Calculated properties

When a zinc antisite on the indium site in indium gallium zinc oxide (InGaZnO4) in P2/m (with its cations ordered, in its lowest form at each charge) is calculated with r2SCAN (remark: not checked against measurements), the relaxation volume ΔV_rel of the -1 charge state, Fermi energy at the valence band edge is -5.5 Å3, the relaxation volume in charge state -1 with the Fermi level at the conduction band minimum is -8.7 Å3, the change in formation energy per unit tensile biaxial strain in the (001) plane for charge state -1 with the Fermi level at the valence band maximum is 40 meV/% and the formation energy change per unit tensile strain under [100] uniaxial stress, q = -1, EF at the valence band maximum is 28 meV/%.
We ran RPBE on a tin-vacancy complex in W (in the lowest form on its migration path) (remark: the same calculation in PBEsol missed its lab check) and found that its Ω_rel is -1.8 Å3.
When interstitial boron in α-Co (in the lowest form on its migration path) is calculated with RPBE (remark: this method missed its lab check), the Ω_rel is 8.3 Å3.
We ran r2SCAN on Ge on Ni's site in NiSi2 in Fm-3m (remark: the real crystal may never be dilute in its defects) and found that its defect relaxation volume (192-site supercell) is 16.5 Å3, its distance from the point-defect atom to the closest silicon atom is 2.50 Å and its Q_Bader(Ge), defect atom is -0.30 e.
When phosphorus incorporated on the gallium sublattice in gallium arsenide (GaAs) (in its lowest form at each charge) is calculated with r2SCAN, the relaxation volume ΔV_rel of the +2 charge state, Fermi energy at the valence band edge is 1.7 Å3, the relaxation volume in charge state +2 with the Fermi level at the conduction band minimum is 37.1 Å3, the change in formation energy per unit tensile biaxial strain in the (001) plane for charge state +2 with the Fermi level at the valence band maximum is -9 meV/% and the formation energy change per unit tensile strain under [110] uniaxial stress, q = +2, EF at the valence band maximum is -4 meV/%.
When silicon incorporated on the copper sublattice in CuAl intermetallic in C2/m (the 2a Cu site, cell with β = 125°) is calculated with r2SCAN, the defect relaxation volume (240-site supercell) is 3.9 Å3, the distance from the point-defect atom to the closest copper atom is 2.48 Å and the Q_Bader(Si), defect atom is -1.54 e.
We ran r2SCAN on a silicon antisite on the rhodium site in rhodium silicide (RhSi) in Pnma and found that its defect relaxation volume (96-site supercell) is 2.0 Å3 and its Bader charge on the Si antisite is 0.21 e.
We ran r2SCAN on a missing oxygen atom adjacent to aluminum incorporated on the hafnium sublattice in monoclinic HfO2 (in its lowest form at each charge) (remark: not checked against measurements) and found that its relaxation volume ΔV_rel of the +1 charge state, Fermi energy at the valence band edge is -4.1 Å3, its relaxation volume in charge state +1 with the Fermi level at the conduction band minimum is -3.2 Å3, its change in formation energy per unit tensile biaxial strain in the (001) plane for charge state +1 with the Fermi level at the valence band maximum is 147 meV/% and its formation energy change per unit tensile strain under [100] uniaxial stress, q = +1, EF at the valence band maximum is 40 meV/%.
When a silicon interstitial in cobalt silicide (CoSi2) in Fm-3m (having pushed one Co off its site) is calculated with r2SCAN, the defect relaxation volume (192-site supercell) is 13.1 Å3, the distance from the point-defect atom to the closest cobalt atom is 2.21 Å and the Q_Bader(Si), defect atom is -0.36 e.
When boron incorporated on the beryllium sublattice in wurtzite BeO (in its lowest form at each charge) is calculated with HSE06 (remark: not checked against measurements), the relaxation volume ΔV_rel of the +1 charge state, Fermi energy at the valence band edge is -2.3 Å3, the relaxation volume in charge state +1 with the Fermi level at the conduction band minimum is 5.7 Å3, the change in formation energy per unit tensile biaxial strain in the (001) plane for charge state +1 with the Fermi level at the valence band maximum is 111 meV/% and the formation energy change per unit tensile strain under [100] uniaxial stress, q = +1, EF at the valence band maximum is 42 meV/%.
We ran r2SCAN on interstitial silver in magnesium oxide (MgO) (in the lowest form on its migration path) (remark: a rival form or path lies close; not checked against measurements) and found that its relaxation volume ΔV_rel of the +1 charge state, Fermi energy at the valence band edge is 32.1 Å3 and its relaxation volume in charge state +1 with the Fermi level at the conduction band minimum is 41.9 Å3.
When phosphorus incorporated on the zinc sublattice in zinc oxide (ZnO) (in its lowest form at each charge) is calculated with DD-r²SCAN (remark: not checked against measurements), the relaxation volume ΔV_rel of the +3 charge state, Fermi energy at the valence band edge is 10.2 Å3, the relaxation volume in charge state +3 with the Fermi level at the conduction band minimum is 17.6 Å3, the change in formation energy per unit tensile biaxial strain in the (001) plane for charge state +3 with the Fermi level at the valence band maximum is -143 meV/% and the formation energy change per unit tensile strain under [100] uniaxial stress, q = +3, EF at the valence band maximum is -39 meV/%.